When Ru (P6$_{3}$/mmc) (in shear on (0001) along [2-1-10], other stresses relaxed) is calculated with r2SCAN, the relative volume change at 1.4% shear strain is 0.0 %, the relative volume change at 3.5% shear strain is 0.1 % and the relative volume change at 7% shear strain is 0.3 %.